According to MACE-MPA-0 (machine-learned potential), the (10-10) surface of Ti2FeAl3 (No. 194) (13.1 Å film) has a surface energy of 1.61 J/m2. According to PBEsol, the (101) surface of tetragonal HfO2 (5.8 Å film) has a surface energy of 1.18 J/m2. At the PBEsol level, the (001) surface of Si3C (Cmcm) (10.0 Å film) shows a surface energy of 1.48 J/m2. At the PBEsol+SOC level, the (10-10) surface of GdNiAl (No. 189) (5.9 Å film) shows a surface energy of 1.53 J/m2.